First-principles data

In2Au3Pd (space group C2/m, monoclinic); r²SCAN (remark: doubtful: the k-mesh, or the interpolation on it, may be too coarse); a 13.14 Å; b lattice parameter 3.848 Å; cell length c 9.632 Å
ferroelectric lithium niobate (space group R3c, rhombohedral), substitutional K impurity at the Nb site (K_Nb), 12.5% K; r²SCAN; a 5.209 Å; cell length c 14.03 Å; average distance from the impurity site to the 6 nearest atoms 2.495 Å; atomic volume change ΔΩ/Ω0 3.896 %
ZnAuLaAs2 (space group P3m1, trigonal); r²SCAN; a 4.344 Å; cell length c 6.979 Å
AuNb8 (space group I4/mmm, tetragonal); r²SCAN; a 9.738 Å; cell length c 3.404 Å; volumetric mass density 9.674 g/cc; mean nearest-neighbour distance 2.834 Å; smallest interatomic separation 2.807 Å